formula	system	method	mean Cu-O bond length between added atoms and the substrate [Å]
O/Cu(100) (fcc) with one O adatom per cell	simulation cell covering 102 Å² of surface	r2SCAN	1.97